First-principles data

ordered Ba0.5Ca0.5Ga2O4 (Imm2), at 15 gigapascals by DFT (PBEsol) -> lowest zone-center optical phonon frequency (negative if imaginary) 103.6 cm-1, ε∞ (isotropic average) 3.727, n_avg (long-wavelength limit, mean over directions) 1.930
Zr4V3CrGe4 (C2/m), at 10 gigapascals by DFT (PBEsol) -> lowest zone-center optical phonon frequency (negative if imaginary) -33.14 cm-1
KInSe2 (P-3m1) by DFT (PBEsol) -> mh* (harmonic average over directions) 0.562 m_e, G_VRH 21.28 GPa, Hill-averaged Young's modulus 54.05 GPa, elastic stiffness coefficient c11 73.59 GPa, elastic stiffness coefficient c12 28.68 GPa
ordered HgS0.75Se0.25 (Pmm2) by DFT (r2SCAN) (remark: without LO-TO splitting) -> highest-frequency Γ mode without LO–TO splitting 267 cm-1
rock-salt CdSe, (001) biaxial strain, ε∥ = +2%, ε⊥ = 0 by HSE12 -> elastic strain energy 8.722 meV per atom, mean in-plane normal stress in the tension-positive convention 2.873 GPa
MgSc2Co2 (Immm), at 1.5 gigapascals by TM -> mean atomic volume 16.2 Å3/atom
Hf2Ti2O (P-3m1) by HISS -> compression modulus 156 GPa
SrCa2F6 (P-31m) by PET-OMat-S (machine-learned potential) -> mean atomic volume 17.5 Å3/atom
ordered SrZn2Al0.5Ga0.5Ge (Amm2) by OFR2 -> density of states within about 0.2 eV of the Fermi energy 0.235 states/eV per atom
MgPt3O6 (Cmmm) by PET-OMAD-S (machine-learned potential) -> compression modulus 206 GPa
KLuO2 (P63/mmc) by HISS+SOC -> theoretical energy gap 6.26 eV
Ca3La4O9 (R32) by DFT (PBEsol) -> mean atomic volume 17.2 Å3/atom